DFT results

bond-breaking step RuO<sub>4</sub>* → RuO<sub>3</sub>* + O* on hydrogen-precovered ruthenium (0001), 11.8 H nm⁻², simulation cell of 1.02 nm² in the surface plane by harmonic transition-state theory on rev-vdW-DF2 (remark: this method missed its lab check on clean surfaces' barriers; may be too fast, as any rise to the separated fragments isn't counted) -> log10 γ (reaction probability per gas-phase collision with the surface, no blocking by the layer, 300 °C) 0.0
reaction Si<sub>3</sub>H<sub>8</sub>(a) → SiH<sub>3</sub>SiH<sub>2</sub>SiH<sub>2</sub>(a) + H(a) on IrSi(011), Si termination, b < a < c axis convention by harmonic transition-state theory on RPBE//rev-vdW-DF2 (remark: it probably has a faster way to split; no saddle was found on the path) -> log10 of the reactive sticking probability at 300 °C -7.6
bond-breaking step CH<sub>3</sub>CHCH<sub>2</sub>* → CH<sub>2</sub>CHCH<sub>2</sub>* + H* on oxygen-precovered iridium (211), 3.7 O nm⁻², simulation cell of 1.09 nm² in the surface plane by harmonic transition-state theory on RPBE//rev-vdW-DF2 (remark: the barrier may be too high, as the path starts above the reactants' lowest state; any barrier to entering the layer is left out) -> log10 γ (reaction probability per gas-phase collision with the surface, no blocking by the layer, 300 °C) -6.8
HCOOH* dissociation to HCOO* and H* on the PhEt-covered Mo(110) surface (1.7 PhEt/nm²), 1.75 nm² cell, PhEt: ethylbenzene by harmonic transition-state theory on rev-vdW-DF2 (remark: this method missed its lab check on clean surfaces' barriers; the search may have missed a lower arrangement of the layer; any barrier to entering the layer is left out) -> log10 γ (reaction probability per gas-phase collision with the surface, no blocking by the layer, 300 °C) 0.0
the reaction SiBrI3* → SiI3* + Br* on Si-terminated TiSi(210) (axes b < c < a) by harmonic transition-state theory on r²SCAN+rVV10//rev-vdW-DF2 (remark: the same calculation in rev-vdW-DF2 missed its lab check on barriers; it probably has a faster way to split; no saddle was found on the path) -> log10 of the reactive sticking probability at 300 °C 0.0
reaction Rh(acac)3* → Rh(CH3C(O)CHC(CH2)O)(acac)2* + H* on Rh(111) precovered with 2.5 CH3 per nm², 1.57 nm² cell, acac: acetylacetonate by harmonic transition-state theory on rev-vdW-DF2 (remark: this method missed its lab check on clean surfaces' barriers; the search may have missed a lower arrangement of the layer; any barrier to entering the layer is left out; may be too fast, as any rise to the separated fragments isn't counted) -> log10 γ (reaction probability per gas-phase collision with the surface, no blocking by the layer, 300 °C) 0.0
the reaction SiH4* → SiH3* + H* on Si-terminated tetragonal MoSi2(112) precovered with 7.3 O per nm², 1.24 nm² cell by harmonic transition-state theory on RPBE//rev-vdW-DF2 (remark: the layer has a lower arrangement that the search missed; the surface itself rearranges; counts from the reactant's rearranged layer; may include a further rebuilding of the surface) -> log10 γ (reaction probability per gas-phase collision with the surface, no blocking by the layer, 300 °C) -9.7
reaction RuCp2* → Ru(cyclo[CCHCHCHCH])(Cp)* + H* on Al-terminated RuAl(100) precovered with 22.3 Ru per nm², simulation cell of 1.61 nm² in the surface plane by harmonic transition-state theory on RPBE//rev-vdW-DF2 (remark: the barrier may be far too high, as the path may not begin at the reactant's lowest pose; the program warned about an electronic state; the search may have missed a lower arrangement of the layer; may be too fast, as any rise to the separated fragments isn't counted) -> log10 of the reactive sticking probability at 300 °C 0.0
reaction Al(acac)I2* → AlI2* + acac* on Al-terminated θ-CuAl2(001), acac: acetylacetonate by harmonic transition-state theory on RPBE//rev-vdW-DF2 (remark: DFT didn't follow the whole path) -> log10 of the reactive sticking probability at 300 °C -11.9
elementary step AlH<sub>2</sub>(CH<sub>3</sub>)* → AlH(CH<sub>3</sub>)* + H* at the Al/Ir-terminated (110) surface of IrAl by harmonic transition-state theory on rev-vdW-DF2 (remark: this method missed its lab check on barriers) -> log10 of the reactive sticking probability at 300 °C 0.0
elementary step AlHI<sub>2</sub>* → AlI<sub>2</sub>* + H* at the Al/Co-terminated (110) surface of CoAl by harmonic transition-state theory on rev-vdW-DF2 (remark: this method missed its lab check on barriers; only an estimate, as no saddle converged) -> log10 of the reactive sticking probability at 300 °C 0.0
reaction AlH3(N(CH3)3)* → AlH3* + N(CH3)3* on Al/Sc-terminated Al3Sc(111) precovered with 10.3 Sc per nm², simulation cell of 1.16 nm² in the surface plane by harmonic transition-state theory on rev-vdW-DF2 (remark: this method missed its lab check on clean surfaces' barriers; may be too fast, as any rise to the separated fragments isn't counted; further bonds break past the saddle) -> log10 of the reactive sticking probability at 300 °C 0.0
the reaction NiCp2* → Ni(cyclo[CCHCHCHCH])(Cp)* + H* on Ni/Si-terminated NiSi(111) precovered with 1.3 (Cp) per nm², 1.54 nm² cell by harmonic transition-state theory on RPBE//rev-vdW-DF2 (remark: any barrier to entering the layer is left out; may be too fast, as any rise to the separated fragments isn't counted) -> log10 γ (reaction probability per gas-phase collision with the surface, no blocking by the layer, 300 °C) -9.7
decomposition of Si<sub>2</sub>Cl<sub>6</sub>* to SiCl<sub>2</sub>SiCl<sub>3</sub>* + Cl* over silicon-terminated CoSi<sub>2</sub>(111) with preadsorbed cobalt (2.7 atoms/nm²), simulation cell of 1.12 nm² in the surface plane by harmonic transition-state theory on RPBE//rev-vdW-DF2 (remark: DFT didn't follow the whole path; the saddle is mainly another motion than the bond's breaking) -> log10 of the reactive sticking probability at 300 °C -10.3